Calculated properties

DFT (r2SCAN) run on Na2Th2P3F (space group R3m) finished: atomic volume = 25.0 Å³ per atom
r2SCAN+rVV10 run on Be(N3)Cl (space group P1, no. 1), treated as non-magnetic finished: theoretical density = 1.94 g/cm³, cohesive energy = 4.37 eV/atom
r2SCAN+rVV10 run on zirconium(IV) bromide (ZrBr4) (space group I-42m, no. 121) finished: heat of formation = -1.48 eV/atom; vs experiment: ZrBr4 (cubic, Pa-3): formation enthalpy -760 kJ/mol
r2SCAN+rVV10 run on BaPd2Sb2 (space group I4/mmm) finished: theoretical density = 8.02 g/cm³, decomposition energy (negative if stable) = 12 meV/atom, cohesive energy = 4.20 eV/atom, N(E_F) = 0.39 per eV per atom